Relaxed structures from a DFT study of B on O's site in Zn2SnO4 (P4122)

They can include metastable forms and reference structures, such as a clean host or a free molecule. Learned potentials proposed many of the starting structures, and made any amorphous part.

A periodic cell (BO159Sn40Zn80, charge +5), relaxed in r2SCAN:
280
Lattice="6.133 12.266 -8.6148 6.133 12.266 8.6148 12.266 -6.133 -8.6148" pbc="T T T"
Zn 17.014 6.12 -15.093
O 18.327 7.688 -15.136
O 16.824 3.214 -12.995
O 16.823 6.051 -12.984
O 16.819 9.358 -13.027
Zn 18.395 10.91 -12.994
Sn 15.313 4.686 -12.944
O 13.82 6.065 -12.871
O 19.971 9.33 -12.886
O 13.863 9.31 -12.826
Zn 16.81 7.699 -11.963
O 15.145 4.538 -10.873
Sn 19.807 9.205 -10.86
O 15.191 10.711 -10.892
Sn 13.669 3.026 -10.796
O 12.279 4.511 -10.846
Zn 13.537 6.081 -10.838
O 18.473 7.679 -10.834
Sn 13.732 9.199 -10.769
O 12.348 10.681 -10.802
O 18.468 10.714 -10.839
Zn 19.815 12.306 -10.825
Zn 13.647 -0.013 -10.745
O 12.311 1.515 -10.747
O 15.181 1.551 -10.705
O 12.351 7.704 -10.695
O 15.261 7.714 -10.659
O 18.437 13.82 -10.716
O 21.321 13.867 -10.713
Zn 16.823 11.164 -10.016
Zn 16.778 4.348 -9.814
Zn 10.671 4.545 -9.691
Zn 10.7 10.693 -9.702
Zn 18.238 6.819 -9.121
O 13.814 0.034 -8.671
O 13.83 2.877 -8.728
O 13.685 6.088 -8.697
Sn 15.172 7.372 -8.665
Zn 12.163 7.47 -8.655
O 7.694 9.058 -8.713
O 14.022 9.075 -8.684
O 19.845 9.247 -8.652
O 7.703 12.312 -8.675
O 13.841 12.339 -8.693
O 19.946 12.425 -8.724
Sn 21.488 13.79 -8.653
O 19.967 15.23 -8.718
Zn 12.271 -4.776 -8.605
O 10.692 0.06 -8.564
Zn 12.255 1.366 -8.615
Sn 15.322 1.385 -8.624
O 16.644 5.999 -8.551
O 10.64 6.164 -8.571
Sn 9.159 7.558 -8.623
O 10.699 9.033 -8.554
O 10.713 12.307 -8.578
Zn 12.255 13.656 -8.623
Sn 15.303 13.748 -8.621
Zn 18.384 13.732 -8.618
O 10.677 2.908 -8.539
O 16.823 12.332 -8.512
O 16.819 15.2 -8.535
O 17.498 8.649 -8.246
B 18.673 9.343 -7.958
Zn 7.701 4.568 -7.558
Zn 7.679 10.693 -7.551
Zn 13.734 10.753 -7.596
Zn 13.821 -1.573 -7.539
Zn 13.742 4.458 -7.544
Zn 20.399 11.088 -7.544
Zn 19.957 16.868 -7.54
O 18.569 10.111 -6.816
O 9.338 -4.564 -6.552
O 15.464 1.548 -6.551
O 9.328 1.557 -6.552
O 15.476 7.625 -6.614
O 9.33 7.711 -6.556
O 12.211 7.69 -6.57
O 9.352 13.822 -6.56
O 21.597 13.843 -6.568
Sn 10.829 -3.075 -6.482
Zn 10.883 0.002 -6.475
O 12.195 1.564 -6.515
Sn 10.807 3.052 -6.467
Zn 16.805 5.939 -6.516
Zn 10.849 6.116 -6.478
O 6.08 7.709 -6.52
Sn 4.707 9.204 -6.454
Sn 10.826 9.187 -6.489
Zn 10.88 12.26 -6.472
O 12.198 13.819 -6.529
O 18.308 13.795 -6.517
O 15.439 13.867 -6.548
Sn 10.829 15.324 -6.474
Sn 16.958 15.36 -6.469
Zn 17.02 18.4 -6.461
O 9.336 -1.582 -6.411
O 12.194 -1.568 -6.431
O 9.322 4.545 -6.386
O 15.403 4.483 -6.385
O 6.097 4.568 -6.402
O 12.172 4.558 -6.406
Sn 16.688 9.192 -6.388
O 6.076 10.7 -6.406
O 9.347 10.676 -6.409
O 12.21 10.685 -6.408
O 15.474 10.752 -6.405
Zn 16.876 12.399 -6.432
O 12.204 16.821 -6.407
O 15.467 16.83 -6.378
O 18.346 16.826 -6.408
O 21.602 16.812 -6.389
Zn 7.698 13.815 -5.456
Zn 7.704 1.554 -5.389
Zn 13.817 1.552 -5.401
Zn 7.695 7.698 -5.382
Zn 19.957 13.826 -5.401
Zn 13.78 13.866 -5.384
Zn 19.96 19.944 -5.403
Zn 13.689 7.654 -5.328
O 16.818 6.111 -4.478
Sn 9.171 -1.43 -4.366
O 4.519 3.163 -4.387
O 10.672 3.212 -4.4
O 16.826 3.22 -4.405
O 4.58 6.079 -4.35
O 10.694 6.081 -4.384
O 10.706 9.328 -4.414
O 16.899 9.336 -4.427
Sn 9.211 10.799 -4.352
O 10.685 12.206 -4.36
O 16.868 12.161 -4.42
O 10.669 15.461 -4.395
O 16.798 15.45 -4.407
O 10.693 18.34 -4.368
O 16.834 18.327 -4.355
Zn 6.12 -1.406 -4.295
O 7.668 -0.069 -4.268
O 10.683 -0.067 -4.341
O 13.829 -0.068 -4.268
Sn 9.189 4.709 -4.319
Zn 12.241 4.748 -4.32
Sn 15.313 4.673 -4.303
Zn 6.152 4.765 -4.3
O 7.698 6.09 -4.251
O 13.831 6.058 -4.262
O 13.915 9.328 -4.261
Zn 6.132 10.896 -4.319
Zn 12.246 10.899 -4.316
Sn 15.3 10.886 -4.253
O 19.926 12.145 -4.334
O 7.724 12.199 -4.317
O 13.818 12.228 -4.263
Sn 9.203 16.967 -4.334
Zn 12.261 17.027 -4.315
Sn 15.32 16.968 -4.305
Zn 18.379 16.995 -4.324
O 13.824 18.34 -4.252
O 7.699 3.204 -4.233
O 13.829 3.194 -4.234
O 7.695 9.355 -4.211
O 19.963 9.359 -4.198
O 13.823 15.476 -4.224
O 19.964 15.45 -4.246
Zn 18.388 10.884 -4.15
Zn 10.697 1.592 -3.265
Zn 10.722 13.831 -3.256
Zn 4.618 1.536 -3.196
Zn 16.855 7.615 -3.181
Zn 4.585 7.698 -3.233
Zn 10.696 7.681 -3.237
Zn 16.82 13.852 -3.222
Zn 16.83 19.934 -3.219
Zn 10.713 19.958 -3.248
O 15.191 4.561 -2.253
O 9.074 10.723 -2.252
Zn 7.69 12.278 -2.316
Zn 7.497 0.015 -2.182
Sn 7.569 3.085 -2.164
Sn 13.671 3.074 -2.174
O 2.916 4.562 -2.208
O 6.19 4.577 -2.223
O 9.058 4.562 -2.25
O 12.306 4.568 -2.229
Zn 13.63 6.12 -2.151
Zn 7.514 6.155 -2.163
Sn 13.709 9.18 -2.164
O 12.34 10.684 -2.243
O 15.213 10.675 -2.236
O 18.451 10.679 -2.162
Sn 13.68 15.327 -2.159
O 9.023 16.797 -2.238
O 12.302 16.823 -2.213
O 15.172 16.805 -2.24
Zn 13.627 18.389 -2.161
Sn 13.678 21.451 -2.166
O 2.925 1.571 -2.092
O 6.21 1.572 -2.094
O 9.07 1.575 -2.07
O 6.188 7.741 -2.094
O 9.06 7.741 -2.073
O 12.332 7.695 -2.133
O 15.207 7.702 -2.092
O 18.474 7.682 -2.114
Sn 7.571 9.227 -2.139
Sn 19.837 9.191 -2.101
O 6.221 10.787 -2.141
Zn 13.607 12.269 -2.138
O 12.29 13.831 -2.085
O 15.17 13.819 -2.09
O 12.304 19.957 -2.099
O 15.18 19.971 -2.079
O 9.007 13.874 -1.996
Zn 4.603 4.561 -1.062
Zn 10.694 4.595 -1.094
Zn 16.839 4.587 -1.091
Zn 10.734 10.665 -1.092
Zn 10.704 16.856 -1.1
Zn 16.83 10.704 -1.024
O 1.581 2.899 -0.061
O 7.699 2.95 -0.091
O 7.702 6.198 -0.069
O 13.831 6.194 -0.074
O 7.721 9.073 -0.076
O 13.847 9.053 -0.105
O 13.826 12.307 -0.069
O 13.819 15.173 -0.09
O 13.795 18.45 -0.064
Sn 3.079 1.408 -0.009
O 10.703 6.191 0.05
O 16.834 6.189 0.039
Zn 6.139 7.49 -0.007
Zn 12.266 7.503 -0.011
Sn 9.206 7.563 -0.005
Sn 15.332 7.559 -0.008
Sn 9.229 13.646 0.037
Zn 12.28 13.626 -0.004
Sn 15.322 13.688 -0.01
Zn 12.253 19.771 -0.007
O 4.556 2.91 0.07
O 4.573 6.174 0.051
O 4.543 9.009 0.081
O 16.826 9.043 0.07
O 10.7 9.055 0.08
O 10.706 12.293 0.06
O 7.68 12.365 0.079
O 10.589 15.211 0.1
O 10.636 18.451 0.062
O 10.713 21.352 0.08
Zn 7.685 4.597 1.079
Zn 7.711 10.639 1.137
Zn 13.819 10.69 1.057
Zn 4.76 6.111 2.136
O 6.083 7.69 2.093
O 9.343 7.712 2.066
O 12.215 7.681 2.091
O 12.212 13.805 2.081
O 9.337 13.882 2.076
O 3.204 4.543 2.223
Sn 4.689 9.146 2.151
Sn 10.848 9.177 2.152
O 6.018 10.732 2.163
O 9.357 10.682 2.248
O 12.226 10.671 2.222
Zn 10.943 12.219 2.161
Sn 10.895 15.326 2.163
Zn 10.942 18.421 2.165
O 9.43 16.822 2.309
Zn 7.702 7.673 3.222
Zn 8.214 13.818 3.626
O 10.708 9.319 4.233
O 10.669 12.208 4.249
Sn 9.21 10.779 4.319
Zn 6.119 10.87 4.289
O 7.692 9.335 4.372
O 7.699 12.17 4.36
Sn 9.23 16.98 4.366
O 6.174 10.699 6.368
O 9.051 10.672 6.378
Zn 7.509 12.23 6.492

A periodic cell (BO63Sn16Zn32, charge +4, atomic moments summing to 0.7 μB), relaxed in r2SCAN with forces of up to 0.25 eV/Å left:
112
Lattice="6.133 6.133 -8.6148 6.133 -6.133 -8.6148 -6.133 6.133 -8.6148" pbc="T T T"
Zn 4.847 6.105 -23.699
O 4.595 3.185 -21.629
Sn 3.108 4.666 -21.582
O 4.572 6.073 -21.578
O 7.786 3.17 -21.464
Zn 6.152 4.751 -21.545
O 6.204 4.53 -19.458
O 2.884 4.607 -19.53
Sn 7.594 3.044 -19.397
O 6.249 1.493 -19.312
O 2.981 1.585 -19.303
O 9.113 1.584 -19.3
O 2.945 7.665 -19.304
Zn 1.414 6.042 -19.202
Zn 4.564 4.54 -18.366
O 1.57 2.963 -17.36
O 1.626 0.058 -17.302
O 7.745 2.955 -17.33
O 1.643 9.049 -17.33
O 10.741 0.075 -17.172
O 7.753 0.178 -17.219
Zn 0.039 1.373 -17.226
Sn 3.037 1.527 -17.22
Zn 6.162 1.477 -17.215
Sn 9.279 1.499 -17.23
O 4.514 6.14 -17.173
O 1.581 6.178 -17.214
Zn 0.039 7.496 -17.203
Sn 3.061 7.538 -17.243
O 4.562 0.169 -17.147
O 4.544 2.978 -17.131
Zn 1.571 4.54 -16.141
Zn 7.723 4.514 -16.111
Zn 7.813 -0.862 -15.608
O 9.36 1.6 -15.154
O 3.216 7.695 -15.178
Zn 4.582 0.094 -15.061
O 6.015 1.54 -15.134
O -0.02 1.552 -15.12
O 3.164 1.626 -15.141
Sn -1.397 3.036 -15.05
Sn 4.688 3.091 -15.057
Zn -1.35 6.104 -15.076
O -0.023 7.639 -15.105
Sn -1.354 9.164 -15.086
O -0.038 4.546 -15.031
O 6.085 4.56 -15.007
Zn 4.709 6.072 -15.042
O 0.032 10.659 -15.015
O 3.18 4.554 -14.932
Zn 7.676 1.635 -14.052
Zn 1.542 1.558 -13.956
Zn 1.558 7.642 -13.948
O 7.627 -0.296 -13.557
O 4.695 -2.891 -12.996
O 4.611 -0.087 -13.035
O -1.524 3.221 -12.962
O 4.537 3.194 -12.978
Zn 0.048 4.742 -13.048
O 4.549 6.071 -12.955
O 7.718 -2.945 -12.893
Sn 3.09 -1.452 -12.923
O 1.603 -0.075 -12.868
O 7.723 3.177 -12.854
Sn 3.071 4.677 -12.859
Zn 6.138 4.765 -12.916
Zn 6.134 -1.331 -12.763
O -1.506 5.998 -12.842
O 1.55 6.03 -12.758
O 1.49 3.231 -12.718
Zn 4.661 1.534 -11.882
Zn -1.5 7.716 -11.852
Zn -1.525 1.551 -11.838
O 2.976 -1.604 -10.87
O -3.274 4.544 -10.916
Sn 7.593 -3.116 -10.83
O 6.234 -1.584 -10.81
Zn 1.429 -0.077 -10.791
O 6.267 1.452 -10.762
Sn 7.56 3.008 -10.794
O 2.873 4.547 -10.763
O 6.184 4.505 -10.829
O 6.22 -4.59 -10.717
O 3.019 1.481 -10.72
Sn 1.538 2.941 -10.707
Zn 1.533 6.159 -10.675
O 0.094 1.511 -10.613
Zn -1.812 5.146 -9.986
O 0.069 4.299 -9.82
Zn 4.599 -1.593 -9.675
Zn 4.612 4.577 -9.633
O 1.658 -0.026 -8.682
O 4.65 0.013 -8.56
Zn 0.032 1.026 -8.594
Sn 3.169 1.343 -8.632
O 4.608 2.883 -8.551
B -0.376 3.862 -8.582
O 4.625 -3.197 -8.514
O -1.484 2.988 -8.534
Zn -4.528 4.579 -7.56
O 0.055 4.212 -7.322
O -0.039 1.498 -6.58
O 3.242 1.558 -6.568
O 3.259 -1.576 -6.383
Sn -1.429 2.948 -6.368
O -2.786 4.534 -6.391
O 3.37 4.537 -6.41
Zn 1.603 1.518 -5.412
Sn 3.064 -1.45 -4.35
O 1.577 -0.073 -4.267
Zn -1.517 1.536 -3.2
Zn 1.33 -0.033 -2.158

A periodic cell (BO63Sn16Zn32, charge +4, atomic moments summing to 0.7 μB), relaxed in r2SCAN with forces of up to 0.25 eV/Å left:
112
Lattice="6.133 6.133 -8.6148 6.133 -6.133 -8.6148 -6.133 6.133 -8.6148" pbc="T T T"
Zn 4.809 6.117 -23.691
O 4.579 3.187 -21.634
O 4.608 6.042 -21.586
O 7.727 3.184 -21.47
Sn 3.094 4.672 -21.534
Zn 6.167 4.73 -21.543
Zn 4.357 7.665 -20.635
O 2.937 4.546 -19.484
Sn 7.588 3.048 -19.399
O 6.248 4.595 -19.415
O 6.231 1.521 -19.329
O 2.971 1.576 -19.272
O 9.106 1.586 -19.3
O 2.92 7.71 -19.319
Zn 4.569 4.516 -18.362
O 1.63 0.059 -17.286
O 7.731 0.092 -17.32
O 1.56 2.948 -17.327
O 7.74 2.915 -17.325
O 1.551 6.146 -17.315
Sn 3.019 7.498 -17.265
O 1.604 9.044 -17.332
Zn 0.036 1.369 -17.228
Sn 3.043 1.53 -17.175
Zn 6.167 1.466 -17.215
Sn 9.259 1.459 -17.225
O 4.478 6.106 -17.168
Zn 0.049 7.493 -17.23
O 10.733 0.067 -17.15
O 4.592 0.206 -17.073
O 4.57 2.97 -17.122
Zn 1.58 4.557 -16.171
Zn 7.749 4.444 -16.078
O 3.246 7.738 -15.224
O -0.02 1.55 -15.105
O 3.211 1.636 -15.108
O 6.103 1.603 -15.11
O 9.364 1.577 -15.148
Sn -1.391 3.041 -15.074
Sn 4.728 3.104 -15.062
Zn -1.315 6.101 -15.066
O -0.043 7.674 -15.143
Sn -1.409 9.183 -15.084
O 9.373 -1.578 -14.994
Zn 4.755 0.052 -15.035
O -0.014 4.536 -15.022
O 3.192 4.568 -14.957
O 6.081 4.635 -15.04
Zn 4.653 6.146 -15.004
O -0.036 10.674 -15.026
Zn 1.576 1.531 -13.977
Zn 7.715 1.582 -13.988
Zn 1.56 7.684 -14.002
O 4.594 -2.957 -13.054
Sn 3.095 -1.48 -12.965
O 4.587 -0.098 -13.011
O -1.526 3.217 -12.976
O 4.557 3.223 -12.984
Zn 0.056 4.719 -13.024
O 4.562 6.094 -12.97
O 7.729 -2.94 -12.868
Zn 6.157 -1.406 -12.93
O 7.73 -0.076 -12.919
Sn 3.088 4.702 -12.91
Zn 6.157 4.798 -12.927
O -1.489 6.019 -12.911
O 1.602 -0.07 -12.822
O 7.736 3.221 -12.847
O 1.554 6.041 -12.813
O 1.533 3.21 -12.7
Zn 4.69 1.52 -11.943
Zn -1.537 7.696 -11.846
O 3.002 -1.652 -10.889
O 6.218 -1.591 -10.871
O -3.247 4.564 -10.892
Sn 7.59 -3.085 -10.794
Zn 1.593 -0.153 -10.777
Zn 7.498 -0.028 -10.807
Sn 7.54 3.063 -10.787
O 2.95 4.633 -10.808
O 6.202 4.579 -10.839
Zn 1.531 6.225 -10.776
O 6.213 -4.572 -10.711
O 3.004 1.425 -10.72
O 6.201 1.548 -10.721
Sn 1.716 3.019 -10.706
O -0.123 1.798 -10.282
O -0.099 4.141 -10.176
Zn 4.647 -1.623 -9.712
B -0.641 2.962 -9.728
Zn -1.915 5.042 -9.689
Zn 4.664 4.615 -9.647
O 1.73 -0.072 -8.716
O -1.603 2.979 -8.724
O 4.674 -0.016 -8.557
Sn 3.216 1.311 -8.622
O 4.534 2.923 -8.555
O 4.6 -3.215 -8.52
Zn 0.07 0.751 -8.417
Zn -4.572 4.574 -7.55
Zn 1.595 4.966 -7.286
O -0.022 1.586 -6.638
O 3.204 1.57 -6.587
Sn -1.401 3.069 -6.481
O -0.059 4.572 -6.457
O 3.267 -1.581 -6.377
O -2.891 4.526 -6.428
Zn 1.575 1.566 -5.394
Sn 3.081 -1.42 -4.333
O 1.594 -0.04 -4.278
Zn -1.514 1.582 -3.225
Zn 1.378 0.026 -2.164

A periodic cell (BO159Sn40Zn80, charge +4, atomic moments summing to 0.7 μB), relaxed in r2SCAN:
280
Lattice="6.133 12.266 -8.6148 6.133 12.266 8.6148 12.266 -6.133 -8.6148" pbc="T T T"
Zn 17.027 6.123 -15.085
O 18.343 7.698 -15.096
O 16.834 3.209 -12.978
O 16.849 6.053 -12.952
O 16.852 9.357 -12.979
Zn 18.424 10.87 -13.036
Sn 15.326 4.679 -12.916
O 13.852 6.079 -12.851
O 13.865 9.322 -12.83
O 19.915 9.35 -12.708
Zn 16.574 7.677 -12.022
O 15.119 10.69 -10.89
Zn 13.64 -0.008 -10.763
Sn 13.687 3.049 -10.759
O 12.308 4.541 -10.818
O 15.178 4.547 -10.849
Zn 13.583 6.102 -10.778
Sn 13.635 9.19 -10.772
O 12.303 10.71 -10.817
Zn 19.936 12.384 -10.777
O 12.325 1.544 -10.717
O 15.188 1.564 -10.679
O 12.296 7.681 -10.71
O 15.164 7.714 -10.683
O 18.485 13.794 -10.703
O 21.357 13.89 -10.678
O 18.264 7.931 -10.267
O 18.261 10.275 -10.196
Zn 16.818 4.469 -9.744
Zn 10.696 4.557 -9.678
B 17.735 9.094 -9.724
Zn 10.679 10.707 -9.682
Zn 16.451 11.178 -9.695
O 13.829 0.045 -8.665
O 13.842 2.902 -8.689
O 13.769 6.144 -8.674
O 7.708 9.062 -8.699
O 13.871 9.056 -8.709
O 16.787 9.111 -8.716
O 7.695 12.322 -8.661
O 13.87 12.338 -8.667
O 19.983 12.379 -8.705
O 19.978 15.222 -8.692
Zn 12.27 -4.762 -8.615
O 10.718 0.045 -8.556
Zn 12.274 1.366 -8.606
Sn 15.33 1.408 -8.606
O 16.719 6.096 -8.565
O 10.675 6.173 -8.554
Zn 12.216 7.486 -8.622
Sn 15.248 7.488 -8.635
Sn 9.189 7.56 -8.613
O 10.699 12.327 -8.554
Zn 12.251 13.648 -8.61
Sn 15.284 13.815 -8.56
Zn 18.411 13.755 -8.595
Sn 21.502 13.774 -8.604
O 10.701 2.912 -8.515
O 10.691 9.051 -8.538
O 16.833 12.477 -8.467
O 16.818 15.247 -8.506
Zn 18.443 6.882 -8.399
Zn 13.824 -1.573 -7.569
Zn 13.794 4.525 -7.524
Zn 7.7 4.574 -7.538
Zn 7.685 10.7 -7.546
Zn 13.806 10.714 -7.542
Zn 19.965 16.872 -7.516
Zn 19.968 11.137 -7.27
O 15.51 7.741 -6.609
O 18.365 7.727 -6.621
O 9.348 -4.556 -6.527
Sn 10.832 -3.078 -6.478
Zn 10.884 -0.006 -6.47
O 9.349 1.545 -6.533
O 12.201 1.54 -6.484
O 15.47 1.571 -6.527
Zn 10.876 6.117 -6.463
O 6.084 7.712 -6.504
O 9.343 7.705 -6.546
O 12.218 7.686 -6.535
Sn 10.838 9.184 -6.471
Sn 16.983 9.205 -6.452
Zn 10.892 12.252 -6.475
O 9.323 13.846 -6.524
O 12.197 13.833 -6.503
O 18.351 13.845 -6.502
O 15.46 13.888 -6.504
O 21.605 13.859 -6.537
Sn 10.824 15.329 -6.459
Zn 17.021 18.4 -6.451
O 9.359 -1.577 -6.378
O 12.212 -1.581 -6.421
Sn 10.828 3.051 -6.443
O 9.332 4.535 -6.371
O 12.198 4.55 -6.391
O 15.453 4.553 -6.366
Zn 16.897 6.123 -6.384
Sn 4.721 9.212 -6.434
O 6.093 10.715 -6.372
O 9.337 10.682 -6.384
O 12.212 10.687 -6.415
O 15.499 10.662 -6.418
O 18.315 10.715 -6.446
Zn 16.983 12.324 -6.403
Sn 16.978 15.363 -6.433
O 12.185 16.835 -6.378
O 15.467 16.835 -6.362
O 18.358 16.847 -6.381
O 21.619 16.827 -6.362
Zn 7.691 1.572 -5.395
Zn 13.82 1.568 -5.382
Zn 7.706 7.681 -5.389
Zn 13.803 7.684 -5.382
Zn 7.691 13.795 -5.386
Zn 13.808 13.836 -5.361
Zn 19.966 13.855 -5.359
Zn 19.947 19.941 -5.395
O 4.536 3.192 -4.41
O 10.682 3.195 -4.375
O 16.838 3.226 -4.399
O 4.569 6.07 -4.363
O 10.697 6.069 -4.367
O 16.823 6.084 -4.363
O 10.702 9.321 -4.402
O 16.845 9.322 -4.411
O 10.712 12.179 -4.384
O 16.831 12.195 -4.362
O 10.64 15.462 -4.37
O 16.82 15.477 -4.374
O 16.83 18.343 -4.354
O 10.694 18.353 -4.351
Zn 6.124 -1.375 -4.296
Sn 9.178 -1.422 -4.335
O 10.744 -0.119 -4.262
O 7.692 -0.046 -4.258
Sn 9.195 4.7 -4.305
Sn 15.326 4.687 -4.288
Zn 6.138 4.757 -4.317
Zn 12.259 4.766 -4.311
O 7.695 6.073 -4.254
O 13.84 6.072 -4.263
Sn 9.217 10.801 -4.33
Sn 15.334 10.818 -4.32
Zn 6.152 10.88 -4.286
Zn 12.284 10.862 -4.318
Zn 18.391 10.893 -4.267
O 13.841 12.194 -4.268
O 19.962 12.191 -4.292
Sn 9.214 16.99 -4.326
Zn 12.274 17.028 -4.296
Sn 15.329 16.971 -4.294
Zn 18.391 17.031 -4.291
O 13.795 -0.093 -4.186
O 7.7 3.203 -4.228
O 13.848 3.189 -4.209
O 7.705 9.344 -4.221
O 13.868 9.32 -4.24
O 19.965 9.345 -4.232
O 7.719 12.228 -4.175
O 13.826 15.478 -4.209
O 19.971 15.473 -4.212
O 13.828 18.345 -4.243
Zn 10.841 13.782 -3.309
Zn 4.56 1.564 -3.22
Zn 10.708 1.579 -3.218
Zn 4.567 7.673 -3.219
Zn 10.714 7.678 -3.232
Zn 16.841 7.688 -3.203
Zn 16.845 13.829 -3.231
Zn 10.741 19.987 -3.24
Zn 16.806 19.956 -3.235
O 15.213 10.672 -2.255
Zn 7.458 0.032 -2.159
Sn 7.554 3.076 -2.162
O 2.922 4.55 -2.225
O 6.175 4.567 -2.221
O 9.05 4.551 -2.237
O 12.314 4.572 -2.215
O 15.193 4.564 -2.228
Zn 13.642 6.14 -2.155
Sn 7.579 9.159 -2.159
Sn 13.719 9.187 -2.159
Sn 19.829 9.189 -2.151
O 9.121 10.625 -2.247
O 6.243 10.734 -2.156
O 12.359 10.695 -2.228
O 18.461 10.693 -2.205
Zn 13.684 12.257 -2.158
O 12.327 16.828 -2.204
O 15.19 16.823 -2.225
O 9.074 16.907 -2.207
Sn 13.694 21.471 -2.156
O 2.922 1.574 -2.067
O 6.177 1.58 -2.09
Sn 13.689 3.094 -2.146
Zn 7.502 6.12 -2.149
O 6.183 7.697 -2.093
O 9.066 7.686 -2.068
O 12.331 7.701 -2.103
O 15.201 7.699 -2.069
O 18.46 7.691 -2.102
Zn 7.707 12.119 -2.138
O 9.132 13.701 -2.086
O 12.344 13.824 -2.081
O 15.202 13.838 -2.07
Sn 7.835 15.293 -2.094
Sn 13.715 15.334 -2.141
Zn 13.648 18.407 -2.149
O 12.324 19.97 -2.091
O 15.181 19.981 -2.068
O 9.065 1.583 -2.034
Zn 4.579 4.568 -1.067
Zn 10.695 4.598 -1.086
Zn 16.851 4.598 -1.08
Zn 10.776 10.628 -1.085
Zn 16.842 10.706 -1.08
Zn 10.789 16.904 -1.029
O 1.566 2.913 -0.08
O 7.659 2.969 -0.077
O 13.839 6.193 -0.054
O 7.72 9.033 -0.089
O 13.851 9.056 -0.086
O 7.849 12.208 -0.083
O 13.874 12.302 -0.057
O 13.846 15.175 -0.071
Sn 3.059 1.428 0.008
O 7.696 6.187 -0.048
Zn 6.136 7.494 0.005
Sn 9.21 7.542 0.005
Zn 12.272 7.502 0
Sn 15.334 7.564 0.003
Sn 9.347 13.579 -0.005
Zn 12.348 13.618 0.017
Sn 15.36 13.689 -0.002
O 13.818 18.456 -0.05
Zn 12.284 19.802 0.011
O 4.539 2.926 0.095
O 4.569 6.177 0.074
O 10.711 6.186 0.066
O 16.839 6.198 0.066
O 4.551 9.034 0.085
O 10.698 9.041 0.098
O 16.827 9.054 0.081
O 10.81 12.255 0.068
O 10.622 15.213 0.061
O 10.696 18.495 0.079
O 10.713 21.368 0.105
Zn 7.681 4.603 1.109
Zn 13.826 10.691 1.065
Zn 7.738 10.55 1.158
O 9.292 13.869 2.017
O 6.081 7.723 2.107
O 9.338 7.721 2.075
O 12.213 7.687 2.103
Sn 4.697 9.209 2.147
O 12.192 13.84 2.081
Sn 10.823 15.342 2.146
Zn 4.774 6.15 2.156
Sn 10.85 9.186 2.168
O 9.371 10.698 2.244
O 12.237 10.678 2.23
O 6.053 10.753 2.153
Zn 10.952 12.243 2.192
O 9.334 16.838 2.25
O 12.192 16.83 2.187
Zn 10.913 18.423 2.171
O 3.171 4.539 2.256
Zn 7.7 7.688 3.24
Zn 7.696 13.834 3.258
O 10.695 9.347 4.235
O 10.696 12.222 4.248
Sn 9.202 10.838 4.316
Zn 6.135 10.893 4.304
O 7.693 12.211 4.34
Sn 9.21 16.964 4.338
O 7.706 9.355 4.381
O 6.188 10.707 6.397
O 9.05 10.7 6.379
Zn 7.509 12.263 6.464

A periodic cell (BO63Sn16Zn32, charge +4, atomic moments summing to 0.7 μB), relaxed in r2SCAN with forces of up to 0.24 eV/Å left:
112
Lattice="6.133 6.133 -8.6148 6.133 -6.133 -8.6148 -6.133 6.133 -8.6148" pbc="T T T"
O 5.976 4.56 -23.612
Zn 4.914 6.279 -23.384
O 4.477 3.211 -21.584
O 4.535 6.04 -21.486
O 7.646 3.176 -21.447
Sn 3.034 4.697 -21.429
Zn 6.122 4.716 -21.44
Sn 7.536 3.031 -19.373
O 2.88 4.533 -19.416
O 6.152 4.522 -19.404
O 6.163 1.536 -19.334
O 9.044 1.538 -19.261
O 2.888 1.55 -19.291
O 2.901 7.664 -19.293
Zn 4.537 4.527 -18.266
O 1.486 0.049 -17.263
O 7.642 0.108 -17.294
Zn 6.043 1.406 -17.26
O 1.574 2.905 -17.314
O 7.679 2.937 -17.299
O 1.569 6.133 -17.301
Zn 0.048 7.382 -17.259
O 1.525 9.02 -17.309
Sn 3.037 1.387 -17.216
Zn 0.057 1.482 -17.212
Sn 9.139 1.483 -17.208
O 4.519 6.144 -17.162
Sn 3.037 7.531 -17.217
O 4.533 0.018 -17.149
O 4.531 2.879 -17.133
Zn 1.566 4.536 -16.16
Zn 1.521 10.681 -16.165
Zn 7.656 4.554 -16.127
O 9.388 1.512 -15.155
O -0.028 1.594 -15.163
O -0.014 7.617 -15.197
O 3.19 7.654 -15.151
O 3.194 1.548 -15.149
O 6.069 1.511 -15.125
Sn 4.698 3.029 -15.063
Sn -1.442 3.077 -15.073
O -0.072 4.558 -15.057
Zn -1.401 6.069 -15.113
Zn 4.739 6.103 -15.074
Zn 4.63 0.001 -15.03
O 3.201 4.519 -15.023
O 6.052 4.545 -15.021
O 5.95 -1.577 -14.908
Sn -1.323 9.048 -14.922
Zn 1.594 1.529 -13.986
Zn 7.677 1.587 -13.99
Zn 1.601 7.655 -13.969
O 4.499 -2.962 -12.992
O -1.576 3.19 -13.008
O 4.525 3.197 -12.994
Sn 3.018 4.682 -12.993
Zn 6.155 4.761 -12.984
O 4.54 6.04 -12.959
O -1.577 6.083 -13.02
Sn 3.016 -1.465 -12.914
Zn 6.05 -1.396 -12.852
O 4.503 -0.08 -12.943
O 7.68 -0.097 -12.938
O 1.531 3.182 -12.881
Zn -0.031 4.754 -12.937
O 1.525 6.048 -12.877
O 7.71 -2.919 -12.849
O 1.515 -0.077 -12.846
O 7.731 3.187 -12.845
Zn 4.587 1.544 -11.874
Zn -1.593 1.597 -11.789
Zn -1.603 7.618 -11.789
Zn 4.549 7.669 -11.848
Sn 1.394 3.02 -10.863
O -3.198 4.536 -10.857
O 2.836 4.55 -10.903
O 6.284 4.577 -10.911
Sn 7.527 -3.092 -10.761
O 2.88 -1.596 -10.836
O 6.162 -1.576 -10.805
Zn 1.339 -0.063 -10.752
Zn 7.481 -0.015 -10.767
Sn 7.596 3.04 -10.774
O 0.048 4.519 -10.78
Zn 1.332 6.114 -10.791
O 6.147 -4.598 -10.674
O 0.044 1.528 -10.664
O 2.937 1.622 -10.663
O 6.16 1.584 -10.683
Zn 4.595 4.571 -10.215
Zn 4.53 -1.561 -9.709
Zn -1.588 4.542 -9.663
O 1.503 0.034 -8.663
O 4.516 0.136 -8.58
Zn -0.094 1.279 -8.622
Sn 2.965 1.411 -8.604
O 4.255 5.848 -8.557
O 4.563 -3.281 -8.541
O -1.587 2.883 -8.52
O 4.274 3.474 -8.409
B 3.872 4.711 -7.891
Zn 1.277 5.109 -7.226
O 3.194 4.684 -6.655
O -0.054 1.579 -6.565
O 3.208 1.661 -6.565
O 3.2 -1.588 -6.398
Sn -1.501 3.022 -6.444
O -2.996 4.511 -6.366
Zn 1.512 1.559 -5.375
Sn 3.062 -1.438 -4.311
O 1.577 -0.053 -4.278
Zn 1.411 0.011 -2.166
